Calculated properties

When the Rh-Zn-In compound RhZnIn (P6̄2m, #189) is calculated with r²SCAN, the lightness (L*) is 81, the color coordinate a* is -1, the b* coordinate in CIELAB colour space is 4 and the CIELAB chroma is 4.
When NiAs-type TiSe (P63/mmc) is calculated with r²SCAN, the lightness (L*) is 70, the color coordinate a* is 2, the b* coordinate in CIELAB colour space is 9 and the CIELAB chroma is 9.
When D88 Zr₅Si₃ is calculated with r²SCAN, the lightness (L*) is 76, the color coordinate a* is 2, the b* coordinate in CIELAB colour space is -1 and the CIELAB chroma is 2.
When the Mg-Co-Ni-Al compound MgCoNiAl (F4̄3m, #216) is calculated with r²SCAN, the lightness (L*) is 79, the color coordinate a* is 1, the b* coordinate in CIELAB colour space is 12 and the CIELAB chroma is 12.
When the Sc-Mg-Ir-Pt compound ScMgIrPt (F4̄3m, #216) is calculated with r²SCAN, the lightness (L*) is 82, the color coordinate a* is 0.00, the b* coordinate in CIELAB colour space is 13 and the CIELAB chroma is 13.
We ran r²SCAN on La₃Pd₇Ge₂ (lanthanum palladium germanide) (I4/mmm, #139) and found that its lightness (L*) is 75, its color coordinate a* is 0.00, its b* coordinate in CIELAB colour space is 0.00 and its CIELAB chroma is 0.00.
When the Ba-Rh compound BaRh₃ (R3̄m, #166) is calculated with r²SCAN, the lightness (L*) is 82, the color coordinate a* is 0.00, the b* coordinate in CIELAB colour space is 4 and the CIELAB chroma is 4.
We ran r²SCAN on beta-Mn-type Mo₃Al₂C and found that its lightness (L*) is 77, its color coordinate a* is 4, its b* coordinate in CIELAB colour space is 4 and its CIELAB chroma is 6.
When the V-Mo compound VMo₂ (C2/m, #12) is calculated with r²SCAN, the lightness (L*) is 81, the color coordinate a* is -2, the b* coordinate in CIELAB colour space is 1 and the CIELAB chroma is 2.
When Bi₄SeS₂ (R3̄m, #166) is calculated with r²SCAN+rVV10, the lightness (L*) is 73, the color coordinate a* is -1, the b* coordinate in CIELAB colour space is -8 and the CIELAB chroma is 8.
When the Ca-Ni-Ga compound Ca₂NiGa₃ (P6₃/mmc, #194) is calculated with r²SCAN, the lightness (L*) is 78, the color coordinate a* is 4, the b* coordinate in CIELAB colour space is 0.00 and the CIELAB chroma is 4.
We ran r²SCAN on Ba₃Zn₂Ge₂ (barium zinc germanide) (C2/m, #12) and found that its lightness (L*) is 72, its color coordinate a* is -2, its b* coordinate in CIELAB colour space is 4 and its CIELAB chroma is 4.